First-principles data

Within AM05, Zn7S3Te4 (Imm2) (+3% shear, axes [001] and [100]) is found to have a theoretical direct band gap of 0.604 eV. SnFCl (P4/nmm) was studied in DFT (PBEsol), where its theoretical direct band gap equals 2.717 eV. KAg2YCl6 (R-3) was studied in HSE06 hybrid DFT, where its theoretical direct band gap equals 4.766 eV. Within DFT (PBEsol), ordered KCuSe0.25S0.75 (Imm2) ((010) biaxial strain, ε = +1.2%) is found to have a theoretical direct band gap of 0.331 eV.